Calculated properties

Calculations on Na2Cu3Ge4O12 [P-1] with r2SCAN yield an elastic constant (C44) of 33.9 GPa, an elastic constant (C55) of 48.7 GPa, an elastic constant (C66) of 42.5 GPa, an elastic constant (C14) of -4.8 GPa, an elastic constant (C15) of -21.3 GPa and an elastic constant (C16) of 28.4 GPa.
With r2SCAN, we obtain for Mo5 Ta4 [#139] a colour CIELAB (L*) of 80, a colour CIELAB (a*) of 3, a colour CIELAB (b*) of -1 and a colour CIELAB (C*) of 3.
Calculations on La2PdAu3Ga4 [P-4m2] with r2SCAN yield a width of hyperbolic range of 0.00 eV and a mean interband ε2 from 800 to 2500 nm of 42.
Calculations on Ni4 Sc1 Sn6 [#121] with r2SCAN yield an electrons per atom (filled shells, Sc 3d) of 1.8, a band centre from the Fermi level (filled shells, Sc 3d) of -2.09 eV, an electrons per atom (filled shells, Ni 3d) of 9.0, a band centre from the Fermi level (filled shells, Ni 3d) of -2.44 eV, an electrons per atom (filled shells, Sn 5s) of 1.5 and a band centre from the Fermi level (filled shells, Sn 5s) of -7.94 eV.